Computed values

In4GaAl2As7 (R3m), neutral As-on-In antisite (site 2 of 4), 42-atom cell
functional: GGA-PBEsol
calculated HOMO-LUMO gap: 0.000 eV

monoclinic Pt4S4SeTe3 (Cm), As substituting for S (site 1 of 3), 1 in 12
functional: HSE
calculated HOMO-LUMO gap: 0.000 eV

cubic HgTe (F-43m), As substituting for Te, 12.5% As
functional: r2SCAN+D4
calculated HOMO-LUMO gap: 0.000 eV

InGa2N2As (P3m1), neutral Ga vacancy (next to 4 N), 48-atom cell
functional: HSE
calculated HOMO-LUMO gap: 0.000 eV

monoclinic In3Al4As7 (Cm), O substituting for As (site 1 of 7), 1 in 21
functional: HSEsol
calculated HOMO-LUMO gap: 0.000 eV

trigonal InGa7Te3Se5 (P3m1), Al substituting for Ga (site 3 of 7), 1 in 21
functional: rVV10
calculated HOMO-LUMO gap: 0.031 eV

cubic CaMgGa2 (Fm-3m)
functional: HSE
calculated HOMO-LUMO gap: 0.000 eV

Cu3P2O8 (R3), neutral H interstitial, 26-atom cell
functional: HSE
remark: not the ground state
calculated HOMO-LUMO gap: 0.000 eV
net μ_spin per cell: 5 μB
maximum local spin moment: 0.756 μB

orthorhombic Si4CGe3 (Pmm2), neutral Si vacancy (next to 4 Ge), 32-atom cell
functional: r2SCAN+rVV10
calculated HOMO-LUMO gap: 0.000 eV

In6AlPSb6 (P1), neutral In vacancy (site 2 of 6), 28-atom cell
functional: DFT-LDA
calculated HOMO-LUMO gap: 0.000 eV

MgMoN2 (P63/mmc), Ca substituting for Mo, 1 in 8
functional: HSE
remark: doubtful: the moment doesn't fit the electron count, so bands are partly filled on this k-mesh
calculated HOMO-LUMO gap: 0.000 eV
net μ_spin per cell: 2.222 μB
maximum local spin moment: 0.411 μB

monoclinic Cd4Zn4Se7Te (Pm), Au substituting for Zn (site 4 of 4), 1 in 8
functional: HSE12
calculated HOMO-LUMO gap: 0.000 eV

monoclinic In2Al3P2Sb3 (Cm)
functional: AM05
calculated HOMO-LUMO gap: 0.000 eV

ilmenite-type ZnGeO3, Au substituting for Zn, 1 in 8
functional: SCAN
calculated HOMO-LUMO gap: 0.000 eV

rhombohedral CrAuF6 (R-3)
functional: HISS
calculated HOMO-LUMO gap: 3.844 eV
maximum local spin moment: 2.543 μB

tetragonal BaGaAl (P4/nmm), neutral Ga vacancy, 24-atom cell
functional: optB86b-vdW
calculated HOMO-LUMO gap: 0.000 eV

monoclinic VO3 (C2/m)
functional: HSE06+D3(BJ)
calculated HOMO-LUMO gap: 1.968 eV
maximum local spin moment: 0.663 μB

tetragonal Ca2NiN2 (I4/mmm), In substituting for Ni, 1 in 6
functional: HSE
calculated HOMO-LUMO gap: 0.708 eV
maximum local spin moment: 1.247 μB

Ba2CuBiO6 (I4/mmm), Au substituting for Cu, 1 in 4
functional: WC
calculated HOMO-LUMO gap: 0.119 eV

RaCd2Sb2 (P-3m1), In substituting for Cd, 1 in 12
functional: HSE
calculated HOMO-LUMO gap: 0.000 eV

LiTaIrAl (F-43m), neutral Ta-on-Li antisite, 32-atom cell
functional: DD-r2SCANH
remark: doubtful: the k-mesh, or the interpolation on it, may be too coarse
calculated HOMO-LUMO gap: 0.127 eV

Ga4Te3S (P-3m1), Zn substituting for Ga (site 2 of 4), 1 in 24
functional: DFT-LDA
calculated HOMO-LUMO gap: 0.000 eV

cubic LaCu4In (F-43m), neutral La vacancy, 24-atom cell
functional: DFT-LDA
calculated HOMO-LUMO gap: 0.000 eV

FeSi-type RuSi (P213), Ni substituting for Si, 1 in 16
functional: MN12-SX
remark: doubtful: a hybrid seldom loses a moment, so this one has probably kept a false state from its start
calculated HOMO-LUMO gap: 0.164 eV
net μ_spin per cell: 0.000 μB
maximum local spin moment: 1.051 μB

trigonal Pb2SnS2Se (P-3m1), Sb substituting for Se, 1 in 4
functional: DFT-LDA
calculated HOMO-LUMO gap: 0.000 eV

monoclinic ordered Si0.5Ge0.4Sn0.1 (Cm), neutral Ge vacancy (next to 1 Ge, 2 Si and 1 Sn), 30-atom cell
functional: HSE
calculated HOMO-LUMO gap: 0.000 eV

triclinic InGa6As4Sb3 (P1), neutral As vacancy (site 1 of 4), 28-atom cell
functional: DFT-LDA
calculated HOMO-LUMO gap: 0.000 eV

orthorhombic InAl2BP4 (Amm2), Ge substituting for B, 1 in 4
functional: GGA-PBEsol
calculated HOMO-LUMO gap: 0.000 eV

monoclinic Sr6Sn2O (P21/c), neutral Sr vacancy (site 3 of 3), 36-atom cell
functional: HSEsol
remark: doubtful
calculated HOMO-LUMO gap: 0.142 eV
net μ_spin per cell: 2 μB

trigonal Zr2TiVS8 (P-3m1)
functional: r2SCAN+D3(BJ)
calculated HOMO-LUMO gap: 0.000 eV

SnGeSi2O8 (P-4), N substituting for O (next to 1 Si), 1 in 16
functional: DSH
calculated HOMO-LUMO gap: 6.329 eV
net μ_spin per cell: 1 μB
maximum local spin moment: 0.667 μB

CrF5 (Pbcm)
functional: HSEsol
calculated HOMO-LUMO gap: 2.853 eV
maximum local spin moment: 0.900 μB